Simulation summary

| Formula | System | Functional | Volume [Å³ per atom] |
|---|---|---|---|
| chalcopyrite SnCdAs$_2$ | biaxial ε$_∥$ = +1.5%, (001) plane | PET-OMat-S (machine-learned potential) | 30.0 |